RPBE-D3//r2SCAN+rVV10 run on OH adsorbed on amorphous Ta2O5 with 4.7 OH per nm², coverage 0.79 per nm², reacted: OH2 (with H from the surface, unbound) (remark: not checked against measurements; one small patch, and a learned potential made the glass; the surface is metastable, as it has a lower form; other products may be lower) finished: reactive adsorption energy from the gas (negative if exothermic) = -1.44 eV
r2SCAN+rVV10 run on CF2 on Ge(111) terminated by one H atom per surface Ge atom, coverage 0.80 per nm², reacted: CHF2 (with H from the surface, on Ge) (remark: not checked against measurements; other products may be lower) finished: reactive adsorption energy from the gas (negative if exothermic) = -2.71 eV